Calculations on a Hf_{Ta} center (site 3 of 4) in trigonal C3Ta4V2 (P3m1, no. 156) (1 in 16) with PBEsol yield a substitution energy of 0.18 eV.

Calculations on a Re_{In} center in orthorhombic indium monosulfide (Pnnm, no. 58) (1 in 16) with PET-OMat-S (machine-learned potential) yield a substitution energy of 2.75 eV.

With PET-OMat-S (machine-learned potential), we obtain for a Nb_{Ti} center in orthorhombic B4HfTi2 (Immm, no. 71) (1 in 10) a substitution energy of 0.06 eV.

With HSE06, we obtain for Cu substituting for Pd (6-fold site) in Pd2TlSe3 (P-3m1) (1 in 12) (remark: doubtful: it includes the strain energy of another functional's geometry) a substitution energy of 1.83 eV.

Calculations on a Si_{Ti} center in B2 RuTi (1 in 16) with PBEsol yield a substitution energy of -0.38 eV.

With PET-OMat-S (machine-learned potential), we obtain for an Ir_{Pd} center in tetragonal Co3Pd (P4/mmm, no. 123) (1 in 8) a substitution energy of 0.17 eV.

Calculations on an As_{S} center (site 3 of 3) in monoclinic S2Se2SnTi (Cm, no. 8) (1 in 12) with r²SCAN yield a substitution energy of 1.61 eV.

With r²SCAN, we obtain for Ni substituting for Pd (site 3 of 3) in vysotskite (PdS) (P42/m) (1 in 16) a substitution energy of 0.24 eV.

With vdW-DF-C09, we obtain for As substituting for Si in stannite Cu2ZnSiTe4 (I-42m) (1 in 4) (remark: doubtful: it includes the strain energy of another functional's geometry) a substitution energy of 0.76 eV.

Calculations on a S_{Te} center in tetragonal Nb3Te2 (I4/mmm, no. 139) (1 in 10) with r2SCAN+D3(BJ) yield a substitution energy of -1.13 eV.

With PBEsol, we obtain for a Mn_{Ir} center in tetragonal IrNi2Zn4 (I4/mmm, no. 139) (1 in 4) a substitution energy of 1.32 eV.

Calculations on a Mn_{V} center in orthorhombic CuPd2V (Fmmm, no. 69) (1 in 8) with r²SCAN yield a substitution energy of -0.29 eV.

With PBEsol, we obtain for a Bi_{Se} center (next to 3 Zr) in monoclinic HfS2Se2Zr (P2/m, no. 10) (1 in 8) (remark: doubtful: it includes the strain energy of another functional's geometry) a substitution energy of 2.39 eV.

With PET-MAD-S 1.6 (machine-learned potential), we obtain for a Si_{As} center (site 1 of 3) in orthorhombic As5In8N3 (Pmm2, no. 25) (1 in 10) a substitution energy of 1.65 eV.

With PBEsol, we obtain for a Na_{Ca} center (11-fold site) in orthorhombic Ca3OSi (Imma, no. 74) (1 in 18) a substitution energy of 1.24 eV.

Calculations on a Cu_{Mg} center in trigonal ordered Mg0.25Cd0.75S (P3m1, no. 156) (1 in 4) with HSE06 (remark: doubtful: it includes the strain energy of another functional's geometry) yield a substitution energy of 3.42 eV.

With PBEsol, we obtain for a Cu_{Pd} center (site 1 of 4) in triclinic NbPd8Ti2 (P-1, no. 2) (1 in 24) a substitution energy of 0.65 eV.

Calculations on an Ag_{Mg} center in tetragonal B4Co4MgSc (P4/mmm, no. 123) (1 in 4) with r2SCAN+rVV10 yield a substitution energy of 1.39 eV.

Calculations on Mn substituting for W in WMo2Al (P42/mmc) (1 in 8) with PBEsol yield a substitution energy of 0.20 eV.

With PBEsol, we obtain for a Ta_{V} center in pyrochlore O7V2Y2 (1 in 8) a substitution energy of -1.99 eV.

With PBEsol, we obtain for a Te_{Se} center (site 1 of 2) in monoclinic SbSc5Se4 (C2/m, no. 12) (1 in 12) a substitution energy of 0.97 eV.

With PBEsol, we obtain for a S_{O} center in tetragonal Cl5Fr2OW (I4mm, no. 107) (1 in 4) a substitution energy of 2.53 eV.

Calculations on an Al_{Ge} center (site 3 of 3) in trigonal Co6Ge6Li (P-31m, no. 162) (1 in 18) with HSE06 yield a substitution energy of 0.01 eV.

With optB88-vdW, we obtain for Cd substituting for Ca in CaRhGe3 (I4mm) (1 in 5) (remark: doubtful: it includes the strain energy of another functional's geometry) a substitution energy of 2.91 eV.